- Ge-I(111) surface, 16.6 Å film with H-terminated surfaces: HSEsol ionization energy 4.80 eV
- ordered AlSe0.5S0.5 (No. 31): HSE06@PBE calculated E_gap 2.47 eV
- CdHgZnS3(11-20) surface (No. 156), 8.0-Å-thick slab: PBE conduction band minimum below the vacuum level 4.39 eV
- BaPbSr2Sn4O12 (No. 123): PBEsol average electron effective mass 0.20 m0
- L10 PdAu(110) surface (No. 123), 6.0-Å-thick slab: PBEsol work function 5.46 eV
- HfSnS4(110) surface (No. 74), 7.7-Å-thick slab: HSE06@PBE conduction band minimum below the vacuum level 4.94 eV
- BiSbSe3 (No. 160), isolated sheet, number of layers: 1: HSE06 (remark: doubtful) ionization energy 5.99 eV
- HfS2, sheet: PBEsol ionization energy 6.31 eV
- Ga2AlAs3 (Imm2), neutral Ga-on-Al antisite, 30-atom cell, from the pure elements: r²SCAN (remark: doubtful: it includes the strain energy of another functional's geometry) defect formation enthalpy ΔHf 0.34 eV
- Cu2S, (001)-oriented film, around 8 angstroms thick, outermost copper swapped out for silver: HSE06 conduction band minimum below the vacuum level 2.66 eV
- Li4Nb3Mn3Te2O16 (No. 8): PBEsol (remark: not the ground state) largest local spin magnetic moment μ_spin 4.379 Bohr magnetons
- Sn3S2Se4 (R3), sheet, 1 layer: HSE06@PBE calculated E_gap 1.66 eV